First-principles data

Ir2AuBe3 [P4/mmm]; G₀W₀@r2SCAN; lifetime of electrons at 2 eV by G0W0: 16.9 fs; inelastic mean free path of electrons at 2 eV by G0W0: 9.7 nm; inelastic mean free path of electrons at 5 eV by G0W0: 3.1 nm; lifetime of holes at 2 eV by G0W0: 9.7 fs; inelastic mean free path of holes at 2 eV by G0W0: 4.1 nm
Ba$_{3}$Ag$_{2}$ [I4/mmm, #139]; G₀W₀@r2SCAN; lifetime of electrons at 2 eV by G0W0: 2.8 fs; inelastic mean free path of electrons at 2 eV by G0W0: 0.8 nm; inelastic mean free path of electrons at 5 eV by G0W0: 0.5 nm; lifetime of holes at 2 eV by G0W0: 4.1 fs; inelastic mean free path of holes at 2 eV by G0W0: 0.9 nm
SrSc$_{2}$ [I4/mmm, #139], start: r²SCAN; G₀W₀@r2SCAN; lifetime of electrons at 2 eV by G0W0: 2.36 fs; inelastic mean free path of electrons at 2 eV by G0W0: 0.4 nm; lifetime of holes at 2 eV by G0W0: 1.4 fs; inelastic mean free path of holes at 2 eV by G0W0: 0.7 nm; inelastic mean free path of electrons at 5 eV by G0W0: 0.2 nm
half-Heusler MgCuSb; G₀W₀@r2SCAN; lifetime of electrons at 2 eV by G0W0: 10.5 fs; inelastic mean free path of electrons at 2 eV by G0W0: 10.0 nm; inelastic mean free path of electrons at 5 eV by G0W0: 3.9 nm; lifetime of holes at 2 eV by G0W0: 10.2 fs; inelastic mean free path of holes at 2 eV by G0W0: 8.3 nm
Ti4N [C2/m], start: r²SCAN; G₀W₀@r2SCAN; lifetime of electrons at 2 eV by G0W0: 4.1 fs; inelastic mean free path of electrons at 2 eV by G0W0: 1.2 nm; lifetime of holes at 2 eV by G0W0: 2.3 fs; inelastic mean free path of holes at 2 eV by G0W0: 0.63 nm; inelastic mean free path of electrons at 5 eV by G0W0: 0.3 nm
Y$_{6}$MgRh$_{2}$ [Immm, #71]; G₀W₀@r2SCAN; lifetime of electrons at 2 eV by G0W0: 3.8 fs; inelastic mean free path of electrons at 2 eV by G0W0: 0.5 nm; inelastic mean free path of electrons at 5 eV by G0W0: 0.2 nm; lifetime of holes at 2 eV by G0W0: 4.5 fs; inelastic mean free path of holes at 2 eV by G0W0: 0.6 nm
tantalum disilicide (TaSi$_{2}$) [I4/mmm, #139]; G₀W₀@r2SCAN; lifetime of electrons at 2 eV by G0W0: 17.1 fs; inelastic mean free path of electrons at 2 eV by G0W0: 13.4 nm; inelastic mean free path of electrons at 5 eV by G0W0: 2.5 nm; lifetime of holes at 2 eV by G0W0: 8.9 fs; inelastic mean free path of holes at 2 eV by G0W0: 5.2 nm
Ca2Rh3Au [R-3m], start: r²SCAN; G₀W₀@r2SCAN; lifetime of electrons at 2 eV by G0W0: 6.6 fs; inelastic mean free path of electrons at 2 eV by G0W0: 3.0 nm; lifetime of holes at 2 eV by G0W0: 2.5 fs; inelastic mean free path of holes at 2 eV by G0W0: 0.74 nm; inelastic mean free path of electrons at 5 eV by G0W0: 1.0 nm
Pt$_{5}$HgP [P4/mmm, #123]; G₀W₀@r2SCAN; lifetime of electrons at 2 eV by G0W0: 11.5 fs; inelastic mean free path of electrons at 2 eV by G0W0: 8.1 nm; inelastic mean free path of electrons at 5 eV by G0W0: 2.3 nm; lifetime of holes at 2 eV by G0W0: 4.8 fs; inelastic mean free path of holes at 2 eV by G0W0: 1.27 nm
SrLaPb6 [P4/mmm]; G₀W₀@r2SCAN; lifetime of electrons at 2 eV by G0W0: 9.2 fs; inelastic mean free path of electrons at 2 eV by G0W0: 1.5 nm; inelastic mean free path of electrons at 5 eV by G0W0: 0.9 nm; lifetime of holes at 2 eV by G0W0: 6.0 fs; inelastic mean free path of holes at 2 eV by G0W0: 3.8 nm
TaGa [Cmcm]; G₀W₀@r2SCAN; lifetime of electrons at 2 eV by G0W0: 12.7 fs; inelastic mean free path of electrons at 2 eV by G0W0: 5.5 nm; inelastic mean free path of electrons at 5 eV by G0W0: 1.3 nm; lifetime of holes at 2 eV by G0W0: 13.2 fs; inelastic mean free path of holes at 2 eV by G0W0: 4.4 nm
L12 AgAu3 [Pm-3m]; G₀W₀@r2SCAN; lifetime of electrons at 2 eV by G0W0: 16.4 fs; inelastic mean free path of electrons at 2 eV by G0W0: 25.2 nm; inelastic mean free path of electrons at 5 eV by G0W0: 4.6 nm; lifetime of holes at 2 eV by G0W0: 29.3 fs; inelastic mean free path of holes at 2 eV by G0W0: 12.3 nm
MoTc [Pm-3m, #221]; G₀W₀@r2SCAN; lifetime of electrons at 2 eV by G0W0: 4.2 fs; inelastic mean free path of electrons at 2 eV by G0W0: 2.1 nm; inelastic mean free path of electrons at 5 eV by G0W0: 1.7 nm; lifetime of holes at 2 eV by G0W0: 10.9 fs; inelastic mean free path of holes at 2 eV by G0W0: 7.1 nm
YRu$_{2}$Al$_{10}$ [Cmcm, #63]; G₀W₀@r2SCAN; lifetime of electrons at 2 eV by G0W0: 12.8 fs; inelastic mean free path of electrons at 2 eV by G0W0: 4.0 nm; inelastic mean free path of electrons at 5 eV by G0W0: 0.9 nm; lifetime of holes at 2 eV by G0W0: 9.4 fs; inelastic mean free path of holes at 2 eV by G0W0: 2.32 nm
HfNiAg [I4mm, #107]; G₀W₀@r2SCAN; lifetime of electrons at 2 eV by G0W0: 9.6 fs; inelastic mean free path of electrons at 2 eV by G0W0: 3.1 nm; inelastic mean free path of electrons at 5 eV by G0W0: 0.6 nm; lifetime of holes at 2 eV by G0W0: 7.1 fs; inelastic mean free path of holes at 2 eV by G0W0: 0.9 nm
Mg6Cd3Tl [P21/m]; G₀W₀@r2SCAN; lifetime of electrons at 2 eV by G0W0: 10.1 fs; inelastic mean free path of electrons at 2 eV by G0W0: 9.1 nm; inelastic mean free path of electrons at 5 eV by G0W0: 1.8 nm; lifetime of holes at 2 eV by G0W0: 8.4 fs; inelastic mean free path of holes at 2 eV by G0W0: 7.3 nm
Sc$_{3}$HfO$_{4}$ [Cmmm, #65], start: r²SCAN; G₀W₀@r2SCAN; lifetime of electrons at 2 eV by G0W0: 3.5 fs; inelastic mean free path of electrons at 2 eV by G0W0: 1.4 nm; lifetime of holes at 2 eV by G0W0: 3.2 fs; inelastic mean free path of holes at 2 eV by G0W0: 2.2 nm; inelastic mean free path of electrons at 5 eV by G0W0: 0.4 nm
Y2AgAl3 [Cm]; G₀W₀@r2SCAN; lifetime of electrons at 2 eV by G0W0: 6.0 fs; inelastic mean free path of electrons at 2 eV by G0W0: 2.1 nm; inelastic mean free path of electrons at 5 eV by G0W0: 0.6 nm; lifetime of holes at 2 eV by G0W0: 4.1 fs; inelastic mean free path of holes at 2 eV by G0W0: 2.1 nm
Zr$_{4}$Ni$_{3}$Rh [Pmm2, #25]; G₀W₀@r2SCAN; lifetime of electrons at 2 eV by G0W0: 5.7 fs; inelastic mean free path of electrons at 2 eV by G0W0: 1.67 nm; inelastic mean free path of electrons at 5 eV by G0W0: 0.5 nm; lifetime of holes at 2 eV by G0W0: 7.0 fs; inelastic mean free path of holes at 2 eV by G0W0: 0.9 nm
LaRu$_{2}$Al$_{10}$ [Cmcm, #63]; G₀W₀@r2SCAN; lifetime of electrons at 2 eV by G0W0: 13.8 fs; inelastic mean free path of electrons at 2 eV by G0W0: 3.6 nm; inelastic mean free path of electrons at 5 eV by G0W0: 0.8 nm; lifetime of holes at 2 eV by G0W0: 9.6 fs; inelastic mean free path of holes at 2 eV by G0W0: 2.11 nm
LaCoSi2 [Cmcm]; G₀W₀@r2SCAN; lifetime of electrons at 2 eV by G0W0: 8.5 fs; inelastic mean free path of electrons at 2 eV by G0W0: 3.0 nm; inelastic mean free path of electrons at 5 eV by G0W0: 0.9 nm; lifetime of holes at 2 eV by G0W0: 2.6 fs; inelastic mean free path of holes at 2 eV by G0W0: 0.61 nm
KCo$_{2}$N$_{2}$ [I4/mcm, #140], start: r²SCAN; G₀W₀@r2SCAN; lifetime of electrons at 2 eV by G0W0: 5.0 fs; inelastic mean free path of electrons at 2 eV by G0W0: 1.4 nm; lifetime of holes at 2 eV by G0W0: 5.5 fs; inelastic mean free path of holes at 2 eV by G0W0: 0.6 nm; inelastic mean free path of electrons at 5 eV by G0W0: 1.3 nm
LuNiSi$_{2}$ [Cmcm, #63]; G₀W₀@r2SCAN; lifetime of electrons at 2 eV by G0W0: 15.5 fs; inelastic mean free path of electrons at 2 eV by G0W0: 8.1 nm; inelastic mean free path of electrons at 5 eV by G0W0: 1.5 nm; lifetime of holes at 2 eV by G0W0: 9.4 fs; inelastic mean free path of holes at 2 eV by G0W0: 2.59 nm
NaSn$_{2}$As$_{2}$ [R-3m, #166]; G₀W₀@r2SCAN; lifetime of electrons at 2 eV by G0W0: 11.4 fs; inelastic mean free path of electrons at 2 eV by G0W0: 6.0 nm; inelastic mean free path of electrons at 5 eV by G0W0: 1.65 nm; lifetime of holes at 2 eV by G0W0: 3.4 fs; inelastic mean free path of holes at 2 eV by G0W0: 1.8 nm